- hexagonal Al3Pd2IrY3 in P-62m: HSE06 (remark: doubtful: it includes the strain energy of another functional's geometry) heat of formation -1.03 eV atom⁻¹
- orthorhombic NbLi3O4 in Pmn21: r²SCAN+D3(BJ)-ATM heat of formation -2.63 eV atom⁻¹
- trigonal NaKPH in P3m1: PBEsol heat of formation -0.32 eV atom⁻¹
- trigonal TiBaAs2O8 in P-3: LDA heat of formation -2.31 eV atom⁻¹
- cubic PtRhMnMg in F-43m: HSE06 (remark: doubtful: it includes the strain energy of another functional's geometry) heat of formation -0.77 eV atom⁻¹
- monoclinic Mo3Ta3CN5 in P2: OFR2 (remark: doubtful: it includes the strain energy of another functional's geometry) heat of formation -0.92 eV atom⁻¹
- beta-Nb2C: SevenNet-0 (machine-learned potential) heat of formation -0.49 eV atom⁻¹; vs measured: Nb2C (phase not stated): formation enthalpy = -195 kJ/mol (298 K)
- monoclinic PbSn3MgSe5 in Cm: optB88-vdW (remark: doubtful: it includes the strain energy of another functional's geometry) heat of formation -0.72 eV atom⁻¹